DFT results

Calculations on Fe₂O₃(101̄1) grown on SnO₂(100) with r2SCAN+rVV10 yield a work of separation of 1.28 J/m², a minimum atom–atom distance between film and substrate of 1.94 angstrom and an interfacial dipole of -0.123 eV.

Calculations on Pb in Cu at 700 K with DFT-r2SCAN yield a segregation free energy at grain boundaries (ΔF_seg) of -0.864 eV, an E_seg at the most stable site of -1.33 eV and a volume increase per atom of solute in solid solution of 14.3 Å³.

Calculations on TiGa₃(001) on a WO₃(001) substrate with r2SCAN+rVV10 with HSE06 band edges (remark: this method failed a lab check: a barrier's change between two metals on one substrate) yield an E_c − E_F at the interface of -0.874 eV and an E_F − E_v at the interface of 2.54 eV.

With r2SCAN+rVV10 with HSE06 band edges, we obtain for LaOF(101) on BeS(111)A, lattice match 3 a valence band offset (LaOF relative to BeS) of -2.05 eV and a conduction band offset (LaOF relative to BeS) of 0.264 eV.

Calculations on Cmcm ZrSi2(010) on Fm-3m LaSb(100) with r2SCAN+rVV10 yield a work of separation of 1.45 J/m², a minimum atom–atom distance between film and substrate of 2.93 angstrom and a contact potential difference Φ(ZrSi₂) − Φ(LaSb) of 0.459 eV.

With r2SCAN+rVV10, we obtain for Al(100) grown on Nb₃B₄(001) a work of separation of 4.00 J/m², a minimum atom–atom distance between film and substrate of 2.50 angstrom and a contact potential difference Φ(Al) − Φ(Nb₃B₄) of 0.398 eV.

With r2SCAN+rVV10, we obtain for CuGaS₂(110) grown on BaS(100) a work of separation of 0.556 J/m², a minimum atom–atom distance between film and substrate of 2.29 angstrom and an interfacial dipole of 1.98 eV.

With r2SCAN+rVV10, we obtain for HfN(100) grown on cubic GaN(100) a minimum atom–atom distance between film and substrate of 2.21 angstrom and an interfacial dipole of -5.09 eV.

With DFT-r2SCAN, we obtain for a WSi₂ contact to InP(110) a γ_int of 1.64 J/m².

Calculations on AgTaO3/PbTiO3 on SrTiO3(001) with a dielectric-dependent hybrid with spin–orbit coupling (remark: this method failed a lab check: barrier for electrons) yield a conduction band offset (PbTiO₃ relative to AgTaO₃) of -0.308 eV.

Calculations on P63/mmc Ti3SiC2(0001) on Pnma BaCO3(100) with r2SCAN+rVV10 with HSE06 band edges (remark: this method failed a lab check: a barrier's change between two metals on one substrate) yield an E_c − E_F at the interface of 2.01 eV and an E_F − E_v at the interface of 4.25 eV.

Calculations on a hexagonal Hf₃Ta₂Ge₃(101̄2) slab (#193) with r2SCAN+rVV10 yield a γ_surf of 2.45 J/m².

With r2SCAN+rVV10, we obtain for W₂C(010) grown on MgSb₂O₆(101) (remark: this method failed a lab check: work of separation) a work of separation of 3.27 J/m².

With r2SCAN+rVV10 with HSE06 band edges, we obtain for V₂B₃(010) on an AlGaN₂(010) [wurtzite (10-10)] substrate (remark: this method failed a lab check: a barrier's change between two metals on one substrate) an E_c − E_F at the interface of 1.92 eV and an E_F − E_v at the interface of 2.47 eV.

Calculations on MgB₇(010) grown on LaLuO₃(001) with r2SCAN+rVV10 yield a work of separation of 2.21 J/m², a minimum atom–atom distance between film and substrate of 1.44 angstrom and an interfacial dipole of 0.107 eV.

With r2SCAN+rVV10, we obtain for RuO₂(101) grown on TlF(001), lattice match 2 (remark: this method failed a lab check: work of separation) a work of separation of 0.862 J/m².